| Formula | Symmetry | Method | Maximum local moment m$_{max}$ [μB] | Spontaneous magnetization [T] | E(lowest non-FM order) − E(FM) [meV per magnetic atom] |
|---|---|---|---|---|---|
| tetragonal EuCuTeF | P4/nmm | r2SCAN | 6.76 | 1.01 | 0.0 |